Computed values

According to harmonic transition-state theory on r²SCAN+rVV10//rev-vdW-DF2, CH$_{3}$C(C)NCCHN* dissociation to CH$_{3}$C(C)NC* and HCN* on Al–Co-terminated CoAl(110) with an adlayer of 14.3 Al atoms nm⁻² (periodic surface cell of 0.91 square nanometres) (remark: the same calculation in rev-vdW-DF2 missed its lab check on clean surfaces' barriers; the barrier may be too high, as the path starts above the reactants' lowest state; the surface itself rearranges; the barrier may be too low, as DFT didn't follow the whole path; the slab's lower magnetic state isn't used) has a log10 of the reverse rate constant in s⁻¹ at 300 °C, per site at unit coverages of 6.8.